W(110) (clean surface), reaction [S]* + Ta(NtBu)(NMe2)3 → NMe2* + [S]Ta(NtBu)(NMe2)2 (Ta(NtBu)(NMe2)3 = (tert-butylimido)tris(dimethylamido)tantalum) at a full inhibitor layer of butanethiol (bound by BuSH → C4H9* + S* + ½ H2; 2.7 per nm²), less one molecule per cell,, surface cell area 1.48 nm² | r2SCAN+rVV10 | Bader charge on the reacting W atom in the transition state 0.12 e | Bader charge on the reacting S atom in the transition state -0.94 e | Bader charge on the reacting Ta atom in the transition state 2.48 e | Bader charge on the reacting N atom in the transition state -1.21 e